the AlH₂Br/Mo(110) adsorption system was studied in detailed balance with unit sticking on rev-vdW-DF2 (remark: this method missed its lab check on binding energies; some starts fell apart, so it may be short-lived), where its log10 of the desorption rate constant in s⁻¹ (200 °C) equals -15.8, its log10 of the desorption rate constant in s⁻¹ (300 °C) equals -10.1 and its log10 of the desorption rate constant in s⁻¹ (400 °C) equals -6.2.